{"formula": "Ta4ZrN5", "sg": "P-6m2, No. 187", "case": "keeping the Ta4NbN5 lattice", "xc": "DFT-PBE", "calculated band gap [eV]": 0.00}
{"formula": "akimotoite (MgSiO3)", "sg": "R-3, No. 148", "xc": "HSEsol", "calculated band gap [eV]": 7.95, "lab value": "MgSiO3 (enstatite, Pbca): band gap 8.8 eV (300 K, normal-incidence specular reflectance)"}
{"formula": "NbAsP", "sg": "Cm, No. 8", "case": "-0.75% strain applied along the [010] axis", "xc": "DFT-PBEsol", "calculated band gap [eV]": 0.00}
{"formula": "Cu2GaScO4", "sg": "P-3m1, No. 164", "xc": "DFT (LDA)", "calculated band gap [eV]": 0.93}
{"formula": "ZrTe2", "case": "two-dimensional (2D) nanosheet, keeping the TiTe2 lattice", "xc": "DFT-PBE", "calculated band gap [eV]": 0.00}
{"formula": "Sn2SSe3", "sg": "P-3m1", "case": "-3% biaxial strain in the (0001) plane", "xc": "PBE0@PBE", "calculated band gap [eV]": 1.56}
{"formula": "C54 TiGe2", "sg": "Fddd, No. 70", "xc": "TPSS", "calculated band gap [eV]": 0.00, "lab value": "band gap 0 eV (metallic, no gap)"}
{"formula": "hexagonal Ge2Sb2Te5", "case": "-2.4% biaxial strain in (0001), no Poisson relaxation", "xc": "LDA+SOC", "remark": "doubtful: the gap is so narrow that the bands may be crossed or inverted", "calculated band gap [eV]": 0.03, "lab value": "unstrained Ge2Sb2Te5 (hexagonal, P-3m1): optical gap 0.5 eV"}
{"formula": "Ga4TeSe2S", "sg": "P3m1, No. 156", "xc": "PBE0@PBE", "calculated band gap [eV]": 1.70}
{"formula": "Cs2BrI", "sg": "P4/mmm, No. 123", "xc": "DFT-HSE06", "calculated band gap [eV]": 5.09}
{"formula": "SnSb2S2Te2", "case": "two-dimensional (2D) nanosheet, -0.5% in-plane biaxial strain", "xc": "HSE06@PBE", "calculated band gap [eV]": 0.57}
{"formula": "ScGaN2", "sg": "R-3m", "case": "on the lattice of ScInN2", "xc": "DFT-PBE", "calculated band gap [eV]": 1.47}
{"formula": "K2TaVO6", "sg": "P4mm, No. 99", "xc": "DFT (LDA)", "calculated band gap [eV]": 0.00}
{"formula": "Mo3S4Se2", "case": "two-dimensional (2D) nanosheet", "xc": "DFT-HSE06", "calculated band gap [eV]": 2.07}
{"formula": "InGaSSe", "sg": "P3m1", "case": "-1.5% biaxial strain in the (0001) plane", "xc": "DFT (LDA)", "calculated band gap [eV]": 0.71}
{"formula": "GeSi4C5", "sg": "P3m1, No. 156", "case": "keeping the SnSi4C5 lattice", "xc": "DFT (LDA)", "calculated band gap [eV]": 1.75}
{"formula": "cubic SrTiO3", "case": "+1.5% biaxial strain in (001), no Poisson relaxation", "xc": "r2SCANh", "calculated band gap [eV]": 2.84, "lab value": "unstrained SrTiO3 (cubic perovskite, Pm-3m): band gap 3.3 eV (indirect, approximate)"}
{"formula": "MgPbO2", "sg": "P4/nmm, No. 129", "xc": "HSE06@PBE", "calculated band gap [eV]": 2.81}
{"formula": "PbCaHf2O6", "sg": "P4/mmm, No. 123", "xc": "HSE06@PBE", "calculated band gap [eV]": 4.47}
{"formula": "potarite (PdHg)", "sg": "P4/mmm, No. 123", "case": "+4.5% equibiaxial strain in (001)", "xc": "DFT-r2SCAN", "calculated band gap [eV]": 0.00}
{"formula": "LaBi3O8", "sg": "Cm, No. 8", "case": "+4.5% equibiaxial strain in (100)", "xc": "HSE06@PBE", "calculated band gap [eV]": 1.73}
{"formula": "K4ZnAs2", "sg": "R-3m, No. 166", "xc": "HSE06@PBE", "calculated band gap [eV]": 1.38}
{"formula": "CsRbPdIBr5", "sg": "Imm2, No. 44", "case": "+3% [010]/[100] shear strain", "xc": "HSE06@PBE", "calculated band gap [eV]": 1.03}
{"formula": "Ge4ScBi3Te10", "sg": "Pm, No. 6", "case": "+1.5% biaxial strain in (001), no Poisson relaxation", "xc": "DFT-PBEsol", "remark": "doubtful", "calculated band gap [eV]": 0.41}